With r²SCAN, we obtain for Cu<sub>4</sub>SiPS<sub>4</sub> [No. 82] a D<sub>calc</sub> of 4.21 g/cm³, an energy relative to the most stable decomposition products of 113 meV/atom, an atomisation energy per atom of 3.89 eV/atom and a DOS at the Fermi level of 0.60 per eV per atom. With r²SCAN, we obtain for Na<sub>12</sub>HfO<sub>6</sub> [No. 148] a D<sub>calc</sub> of 2.56 g/cm³, an energy relative to the most stable decomposition products of 92 meV/atom, an atomisation energy per atom of 3.36 eV/atom and a DOS at the Fermi level of 0.15 per eV per atom. Calculations on SrNi<sub>9</sub> [No. 147] with r²SCAN yield a D<sub>calc</sub> of 6.88 g/cm³, an energy relative to the most stable decomposition products of 37 meV/atom, an atomisation energy per atom of 4.34 eV/atom and a DOS at the Fermi level of 1.02 per eV per atom. Calculations on weberite-type Ag<sub>2</sub>Te<sub>2</sub>O<sub>7</sub> with r²SCAN yield a D<sub>calc</sub> of 6.87 g/cm³, an energy relative to the most stable decomposition products of 1 meV/atom, an atomisation energy per atom of 3.51 eV/atom and a DOS at the Fermi level of 0.09 per eV per atom. Calculations on VSi(BO<sub>3</sub>)<sub>2</sub> [No. 148] with r2SCAN+U yield a D<sub>calc</sub> of 3.86 g/cm³ and an energy relative to the most stable decomposition products of 50 meV/atom. With r2SCAN+rVV10, we obtain for lutetium oxysulphide [No. 164] a D<sub>calc</sub> of 9.04 g/cm³ and an atomisation energy per atom of 7.11 eV/atom. Experimentally, it has a density of 8.9 g/cm³. Calculations on FeSb<sub>2</sub>O(O<sub>3</sub>)F<sub>11</sub> [No. 1] with r2SCAN+U+rVV10 yield a D<sub>calc</sub> of 3.85 g/cm³ and an energy relative to the most stable decomposition products of 94 meV/atom. With r2SCAN+rVV10, we obtain for Nd<sub>2</sub>BiO<sub>2</sub> [No. 164] a D<sub>calc</sub> of 8.11 g/cm³, an energy relative to the most stable decomposition products of 113 meV/atom and a DOS at the Fermi level of 0.29 per eV per atom. With r²SCAN, we obtain for EuZnIn [No. 62] a D<sub>calc</sub> of 7.38 g/cm³, an energy relative to the most stable decomposition products of -5 meV/atom, an atomisation energy per atom of 2.51 eV/atom and a DOS at the Fermi level of 0.81 per eV per atom. Calculations on VO(OH) [R3m] with r2SCAN+rVV10 yield a D<sub>calc</sub> of 3.91 g/cm³, an energy relative to the most stable decomposition products of 48 meV/atom and an atomisation energy per atom of 5.31 eV/atom. Experiment gives VO(OH) (montroseite, Pnma) a density of 4 g/cm³. Calculations on Cu<sub>2</sub>WO<sub>4</sub> [No. 227] with PBEsol yield a D<sub>calc</sub> of 7.88 g/cm³ and an energy relative to the most stable decomposition products of 228 meV/atom. Calculations on Co3Se4 [C2/m] with r2SCAN+rVV10 yield a D<sub>calc</sub> of 7.05 g/cm³, an energy relative to the most stable decomposition products of 25 meV/atom, an atomisation energy per atom of 4.00 eV/atom and a DOS at the Fermi level of 0.13 per eV per atom. In experiments on Co3Se4 (bornhardtite, Fd-3m), the density is 6.17 g/cm³. Calculations on Pt<sub>2</sub>IrTeSe<sub>5</sub> [No. 6] with r²SCAN yield a D<sub>calc</sub> of 8.79 g/cm³ and an atomisation energy per atom of 4.11 eV/atom. With r²SCAN, we obtain for silicon(IV) selenide [No. 82] a D<sub>calc</sub> of 2.27 g/cm³, an energy relative to the most stable decomposition products of 28 meV/atom and an atomisation energy per atom of 3.74 eV/atom. Measurements on SiSe2 (phase not stated) find a density of 3.665 g/cm³ and a cohesive energy of 3.61 eV per atom (heats of formation). Calculations on NaLaFe<sub>6</sub>Pt<sub>2</sub>Sb<sub>24</sub> [No. 148] with r2SCANh yield a D<sub>calc</sub> of 8.23 g/cm³ and an energy relative to the most stable decomposition products of 89 meV/atom. With r2SCAN+rVV10, we obtain for FeSeS [No. 61] a D<sub>calc</sub> of 6.32 g/cm³, an energy relative to the most stable decomposition products of 51 meV/atom and an atomisation energy per atom of 3.97 eV/atom.